Sc5Si3 in P63/mcm, no. 193, neutral vacant scandium site (15-fold site), 32-atom cell, Si-rich growth conditions / r2SCAN / ΔEf 2.21 eV
Ga6CuPd5 in C2/m, no. 12, neutral antisite copper on the palladium sublattice (site 3 of 3), 36-site supercell, all Δμ = 0 relative to the elemental phases / HSE06 (remark: doubtful: it includes the strain energy of another functional's geometry) / ΔEf 1.26 eV
TiHf4S4Se6 in P3m1, no. 156, neutral vacant selenium site (site 2 of 6), 45-site supercell, all Δμ = 0 relative to the elemental phases / r²SCAN+D3(BJ) / ΔEf 4.02 eV
Pt12GaSn3 in P4/mmm, neutral Ga-on-Pt antisite (site 3 of 5), 32-atom cell, from the pure elements / r2SCAN / ΔEf 0.79 eV
Al2Ta5TiC4 in P-3m1, no. 164, neutral vacant aluminum site, 48-site supercell, all Δμ = 0 relative to the elemental phases / PET-MAD-S 1.6 (machine-learned potential) / ΔEf 2.94 eV
In4RhIr3 in I4/mmm, no. 139, neutral antisite iridium on the indium sublattice, 32-site supercell, all Δμ = 0 relative to the elemental phases / PBEsol / ΔEf 1.80 eV
AlInAu2Pd2Ti2 in P-4m2, no. 115, neutral antisite indium on the aluminum sublattice, 32-site supercell, all Δμ = 0 relative to the elemental phases / HSE06 (remark: doubtful: it includes the strain energy of another functional's geometry) / ΔEf 0.64 eV
Pb4AsI5 in P-1, neutral Pb-on-I antisite (site 1 of 3), 30-atom cell, from the pure elements / MS-PBEl (remark: doubtful: it includes the strain energy of another functional's geometry) / ΔEf 2.46 eV
PdBe12 in I4/mmm, no. 139, neutral hydrogen at an interstitial site, 52-atom cell, Be-rich growth conditions / SevenNet-0 (machine-learned potential) / ΔEf 0.30 eV
MoSr3O6 in R-3, no. 148, neutral interstitial strontium, 40-site supercell, all Δμ = 0 relative to the elemental phases / revTPSS (remark: doubtful: it includes the strain energy of another functional's geometry) / ΔEf 0.52 eV
α-AlNaH4, neutral vacant hydrogen site, 60-site supercell, all Δμ = 0 relative to the elemental phases / PBEsol / ΔEf 1.37 eV
GaIn3Sc2N6 in C2/m, no. 12, neutral antisite indium on the scandium sublattice, 36-site supercell, all Δμ = 0 relative to the elemental phases / HSE06 (remark: doubtful: it includes the strain energy of another functional's geometry) / ΔEf 4.51 eV
Ga2In2P3As in Pm, no. 6, neutral antisite gallium on the phosphorus sublattice (site 3 of 6), 32-site supercell, all Δμ = 0 relative to the elemental phases / r2SCAN (remark: doubtful) / ΔEf 2.24 eV
Ag3Au in I4/mmm, no. 139, neutral nitrogen at an interstitial site, 32-atom cell, Au-rich growth conditions / r2SCAN (remark: doubtful) / ΔEf 3.70 eV
Sn3Ge4Si5 in Pm, neutral Si vacancy (site 5 of 5), 24-atom cell, from the pure elements / TPSS (remark: doubtful: it includes the strain energy of another functional's geometry) / ΔEf 1.07 eV
ZnCd5S6 in Pm, no. 6, neutral vacant cadmium site (site 2 of 5), 24-site supercell, all Δμ = 0 relative to the elemental phases / BEEF-vdW (remark: doubtful: it includes the strain energy of another functional's geometry) / ΔEf 3.71 eV
La6P5S in C2/m, no. 12, neutral vacant lanthanum site (site 2 of 2), 36-site supercell, all Δμ = 0 relative to the elemental phases / r²SCAN+SOC (remark: doubtful: it includes the strain energy of another functional's geometry) / ΔEf 5.64 eV
ReVMo2Te8 in Imm2, no. 44, neutral vacant tellurium site (site 4 of 4), 24-site supercell, all Δμ = 0 relative to the elemental phases / rVV10 (remark: doubtful: the cell, or its vacuum, may be too small for this result) / ΔEf 1.60 eV
PtRhFe4 in F-43m, no. 216, neutral antisite iron on the platinum sublattice, 24-site supercell, all Δμ = 0 relative to the elemental phases / r2SCAN / ΔEf 0.98 eV
IrLa6O12 in R-3, no. 148, neutral vacant oxygen site (next to 4 La), 38-site supercell, all Δμ = 0 relative to the elemental phases / MACE-MPA-0+D3(BJ) (machine-learned potential) / ΔEf 2.47 eV
Al5Ga2P7 in Imm2, no. 44, neutral interstitial aluminum, 28-site supercell, all Δμ = 0 relative to the elemental phases / MACE-MPA-0+D3(BJ) (machine-learned potential) / ΔEf 2.78 eV
PtZrSe2Te2 in P3m1, no. 156, neutral vacant zirconium site (next to 3 Se and 3 Te), 36-site supercell, all Δμ = 0 relative to the elemental phases / r2SCAN (remark: doubtful: it includes the strain energy of another functional's geometry) / ΔEf 5.29 eV
Al4Ca5 in C2/m, no. 12, neutral vacant aluminum site (next to 1 Al), 36-atom cell, Al-rich growth conditions / r²SCAN+rVV10 (remark: doubtful: it includes the strain energy of another functional's geometry) / ΔEf 0.85 eV
Bi4Sc5Te in I4/m, no. 87, neutral oxygen at an interstitial site, 30-site supercell, all Δμ = 0 relative to the elemental phases / HSE06 (remark: doubtful: it includes the strain energy of another functional's geometry) / ΔEf -2.89 eV
Zn5MgS5Se in Cm, no. 8, neutral vacant zinc site (site 1 of 5), 36-site supercell, all Δμ = 0 relative to the elemental phases / LDA (remark: doubtful: it includes the strain energy of another functional's geometry) / ΔEf 3.85 eV
AlInAsSb in Cm, no. 8, neutral antisite arsenic on the indium sublattice (next to 4 Sb), 32-site supercell, all Δμ = 0 relative to the elemental phases / PET-MAD-S 1.6 (machine-learned potential) / ΔEf 1.23 eV
Zn2SSe in Pmm2, neutral Li interstitial, 24-atom cell, from the pure elements / r2SCAN / ΔEf 1.25 eV
Ti5TaO12 in C2/m, no. 12, neutral vacant titanium site (site 1 of 3), 36-site supercell, all Δμ = 0 relative to the elemental phases / HSE06 (remark: doubtful: it includes the strain energy of another functional's geometry) / ΔEf 10.98 eV
Zn2NbMg in P4/mmm, no. 123, neutral antisite magnesium on the niobium sublattice, 32-site supercell, all Δμ = 0 relative to the elemental phases / PBEsol / ΔEf 0.34 eV
Pd3Ti5 in P4/mmm, no. 123, neutral vacant palladium site (site 2 of 2), 32-atom cell, Ti-rich growth conditions / LDA (remark: doubtful: it includes the strain energy of another functional's geometry) / ΔEf 1.57 eV
ordered Ga0.625Al0.375P in Cm, no. 8, neutral vacant gallium site (site 1 of 5), 32-site supercell, all Δμ = 0 relative to the elemental phases / PET-OMat-S (machine-learned potential) / ΔEf 4.27 eV
Al2TiCl8 in C2/c, no. 15, neutral vacant aluminum site, 44-site supercell, all Δμ = 0 relative to the elemental phases / r²SCAN+D3(BJ)-ATM (remark: doubtful: it includes the strain energy of another functional's geometry) / ΔEf 1.55 eV